Calculated properties

When substitutional Rh at the Ni site 3.8 Å below the Si-terminated NiSi2(111) surface is calculated with RPBE on rescaled rev-vdW-DF2 geometries (remark: the same calculation in rev-vdW-DF2 missed its lab check on pure metals), the Rh_Ni defect formation energy (μ_Rh from solid Rh, μ_Ni from ferromagnetic bulk Ni) is -0.65 eV. When substitutional Br at the Nb site 0.7 Å below the Si-terminated NbSi2(10-12) surface (Br relaxes off the site) is calculated with RPBE on rescaled rev-vdW-DF2 geometries (remark: the same calculation in rev-vdW-DF2 missed its lab check on pure metals; a host atom moved far off its site), the E_sub (Br from HBr(g) − ½H2(g), Nb to Nb(s)) is 1.22 eV. When the δ-Ni2Si(100) slab in which one Ni atom 4.4 Å below the Ni-terminated surface is replaced by Ru (axes b < a < c) is calculated with rev-vdW-DF2 (remark: this method missed its lab check on pure metals; the clean slab may be magnetic), the Ru_Ni defect formation energy (μ_Ru from solid Ru, μ_Ni from ferromagnetic bulk Ni) is 0.28 eV. When F_Al in Al3Sc(111) (Al/Sc-terminated, site depth 4.9 Å) (F relaxes off the site) is calculated with rev-vdW-DF2 (remark: this method missed its lab check on pure metals), the E_sub (F from HF(g) − ½H2(g), Al to Al(s)) is 0.86 eV.